| crystal | system | theory | remark | result |
|---|---|---|---|---|
| a-InGaZnO4 obtained at a quenching rate of 3 K ps⁻¹ | O atom (bonded to 2 In and 1 Zn; to 3 In and 1 Zn without the defect; 3.78 Å from the defect) at an O vacancy holding two H (charge +2; as one H on metal and a hydroxyl; the missing O was bonded to 2 In, 1 Ga and 1 Zn; nearest metals Ga at 1.9 Å, Zn at 2.1 Å, In at 2.3 Å, In at 2.5 Å and Zn at 3.3 Å) | r2SCAN | not checked against measurements; a learned potential made the glass; without the cell's charged background, about 0.2 eV higher per unit of positive charge; with the core hole its sign may differ | initial-state O 1s core-level shift (CLS) from the mean O binding energy in the defect-free film -0.43 eV; O 1s BE shift (initial state only, same atom, defective minus pristine) -0.27 eV |
| subsurface interstitial O under the Al/Co-terminated CoAl(110) surface | 1.5 O atoms/nm², most stable site 2.15 to 4.3 Å deep | RPBE on rescaled rev-vdW-DF2 geometries | the same calculation in rev-vdW-DF2 missed its lab check on pure metals | ΔE_abs of O vs. gas-phase H2O − H2 (negative = exothermic) 2.51 eV; energy relative to adsorbed O 2.96 eV |
| fourth transition state in the aqueous cleavage of the Si-N bond of Si(OSiH3)(NH2)2-NHSiH3 (a cluster model of silicon oxynitride) by water | 3 further explicit waters, in pure water, associative path; at this point: Si-N breaks | ωB97M-V/SMD//B3LYP-D4 | - | WBI of the Si–N bond to the leaving group 0.18; IAO charge on the central Si atom 1.78 e; charge of the departing N atom in the intrinsic atomic orbital basis -0.97 e |
| the Σ17 (530)[001] symmetric tilt grain boundary in C11b WSi2 | - | r2SCAN | - | minimum Si-Si distance 2.38 Å; nearest-neighbour Si–W spacing (minimum) 2.41 Å; minimum W-W distance 2.98 Å |
| gas-phase dissociative ionization e⁻ + Ti(NH2)(NMe2) → Ti(NH2) + NMe2⁺ + 2 e⁻ | - | ωB97M-V//ωB97X-D3(BJ) | not checked against measurements; unsure, as CCSD(T) disagrees; a structure keeps a stray imaginary mode; a ground state's spin is unsure; the ion is taken intact, though it has a lower isomer | thermodynamic energy threshold E_thr at 0 K 12.29 eV |
| Si(100)-(2×1), with one Cl on each dimer atom | etch step (*Si)SiCl3 + *Si-Cl → *Si-*Si + SiCl4(g) (SiCl4 leaving, with a neighbour's Cl; once the site has reacted with 2 Cl2), 1.18 nm² cell | HSE06-D3(BJ)//r2SCAN+rVV10 | not checked against measurements; includes the strain of a crowded layer | reaction energy with products at infinite separation, best site found -0.73 eV; ΔE_rxn before desorption of the products -0.51 eV |
| bare Mo(110) | C atom (bonded to H, 2 C and Zr; one of 5 alike) of intact adsorbed ZrCp(NMe2)3, coverage 0.89 per nm² | RPBE ΔSCF on r2SCAN+rVV10 geometries | its lab check passed, but had no case like this; the hole is probably overscreened in this small cell; a charge-transfer final state, so the main line may lie higher | C 1s BE (vs. EF, one-point calibration to experiment) 285.11 eV |
| pristine Ru(0001) | (1-ethyl-1,4-cyclohexadiene)(ethylbenzene)ruthenium adsorbed on a full inhibitor layer of butylphosphonic acid (bound by BuPO3H2 → PC4H10O3* + ½ H2; 5.7 per nm²), in-plane cell area 1.57 nm² | r2SCAN+rVV10 | not checked against measurements; crowded by its periodic images; the reference layer relaxed to a lower form | energy change on adsorption of the intact molecule (negative if bound) -0.75 eV |